{"compound": "Bi2CrSbS6", "space_group": "P21/m", "method": "r2SCAN+rVV10", "atomic volume [Å³/atom]": 23}
{"compound": "copper zirconium oxide Cu3ZrO4", "space_group": "P1, no. 1", "method": "r²SCAN", "atomic volume [Å³/atom]": 11}
{"compound": "tin vanadium oxide Sn2VO6", "space_group": "Amm2, no. 38", "method": "r2SCAN+U+rVV10", "atomic volume [Å³/atom]": 11}
{"compound": "manganese cobalt ruthenium boride MnCo4Ru2B5", "space_group": "P-3m1, no. 164", "method": "r²SCAN", "total magnetic moment per atom [Bohr magnetons per atom]": 0.0}
{"compound": "TaPd2Ge3", "space_group": "Pbam", "method": "r²SCAN", "calculated band-gap energy [eV]": 0.0}
{"compound": "copper cobalt oxide Cu2Co3O5", "space_group": "P-3m1, no. 164", "method": "r2SCAN+U", "ρ_calc [g/cc]": 6.23, "signed distance to the hull of all other phases (positive above) [meV per atom]": 48}
{"compound": "Li5NiN2", "space_group": "P-3m1", "method": "PBEsol", "maximum atomic magnetic moment μ_max [Bohr magnetons]": 0.65, "magnetization [T]": 0.14, "absolute DOS spin polarization at EF [%]": 98, "FM stabilisation energy against the most favourable competing order [meV per magnetic atom]": 4}
{"compound": "ScHf2TiGe2", "space_group": "P-4m2", "method": "r²SCAN", "ρ_calc [g/cc]": 8.82, "signed distance to the hull of all other phases (positive above) [meV per atom]": 72, "cohesive energy per atom [eV atom⁻¹]": 5.55, "N(EF) [per eV per atom]": 0.44}
{"compound": "CrITe", "space_group": "P4_12_12, no. 92", "method": "r2SCAN+rVV10", "shear modulus [GPa]": 19, "E-modulus [GPa]": 48}
{"compound": "BrHOSn", "space_group": "P4_2/nmc, no. 137", "method": "r2SCAN+rVV10", "atomic volume [Å³/atom]": 22}
{"compound": "VPS3", "space_group": "R-3", "method": "r2SCAN+rVV10", "formation energy from the elements [eV atom⁻¹]": -0.8}
{"compound": "CuZnGaS3", "space_group": "C222", "system": "(021) surface", "method": "r²SCAN", "surface energy γ [J m⁻²]": 0.6}
{"compound": "Mo4Te3", "space_group": "P4/nmm", "method": "r2SCAN+rVV10", "total magnetic moment per atom [Bohr magnetons per atom]": 0.0}
{"compound": "OS", "space_group": "P3_1, no. 144", "method": "r2SCAN+rVV10", "formation energy from the elements [eV atom⁻¹]": -0.8}
{"compound": "O14Sr6", "space_group": "P2_1/m, no. 11", "method": "r²SCAN", "ρ_calc [g/cc]": 4.47, "signed distance to the hull of all other phases (positive above) [meV per atom]": 21, "cohesive energy per atom [eV atom⁻¹]": 4.40, "N(EF) [per eV per atom]": 0.44}
{"compound": "BaCI", "space_group": "P-3m1, no. 164", "method": "SCAN", "formation energy from the elements [eV atom⁻¹]": -1.0}
{"compound": "calcium iron oxide CaFeO3", "space_group": "Pnma, no. 62", "method": "HSE06", "calculated band-gap energy [eV]": 0.3}
{"compound": "copper ruthenium oxide Cu3RuO4", "space_group": "C2/m, no. 12", "method": "r²SCAN", "ρ_calc [g/cc]": 6.51, "signed distance to the hull of all other phases (positive above) [meV per atom]": 159, "cohesive energy per atom [eV atom⁻¹]": 4.34, "N(EF) [per eV per atom]": 0.42}
{"compound": "Hf-Ti-Fe-In compound Hf3Ti4Fe16In", "space_group": "P-43m, no. 215", "system": "(110)-oriented surface", "method": "r²SCAN", "surface energy γ [J m⁻²]": 2.5}
{"compound": "BeNiHfS4", "space_group": "P3m1", "method": "r2SCAN+rVV10", "atomic volume [Å³/atom]": 18}
{"compound": "calcium silver hafnium oxide CaAg2HfO4", "space_group": "P2, no. 3", "method": "r²SCAN", "total magnetic moment per atom [Bohr magnetons per atom]": 0.0}
{"compound": "Mo2CoNiPt3", "space_group": "P63/mmc", "method": "r²SCAN", "maximum atomic magnetic moment μ_max [Bohr magnetons]": 2.08, "magnetization [T]": 0.20, "absolute DOS spin polarization at EF [%]": 27, "FM stabilisation energy against the most favourable competing order [meV per magnetic atom]": 15}
{"compound": "cadmium manganese selenide CdMnSe2", "space_group": "Pna2_1, no. 33", "method": "r2SCAN+rVV10", "ρ_calc [g/cc]": 5.10, "signed distance to the hull of all other phases (positive above) [meV per atom]": 11, "cohesive energy per atom [eV atom⁻¹]": 3.36}
{"compound": "cerium manganese oxide CeMnO3", "space_group": "Pnma, no. 62", "method": "r2SCAN+U", "formation energy from the elements [eV atom⁻¹]": -3.0}